DFT results

With r2SCAN+U, we obtain for K5Lu6VO13 (P-6m2) a calculated band gap of 0.21 eV.
With HSE06, we obtain for Ni3TeO6-type Mn2ScSbO6 a calculated lowest direct bandgap of 3.65 eV.
With r2SCAN, we obtain for Li2Ca (P4/mmm) a magnetic moment per atom of 0.00 μB/atom.
Calculations on TiBAsO6 (C2) with HSE06 yield a calculated lowest direct bandgap of 4.63 eV, a D_calc of 3.82 g/cc and a decomposition energy ΔEd (compound minus competing phases) of 77 meV/atom.